Crystal	Space group	Theory	Result
SnGeSi	P-3m1	HSE	N(E) within ~0.4 eV of E$_{F}$ 0.167 states/eV per atom
Sc2Mn2PbSi	Imma	HISS	N(E) within ~0.4 eV of E$_{F}$ 0.282 states/eV per atom; near-E$_{F}$ spin polarization -44.98 %; maximum atom-resolved spin moment 4.333 μ_B; ΔH$_{mix}$ relative to ScMnPb (P4/nmm) and ScMnSi (P4/nmm) 54.05 meV/atom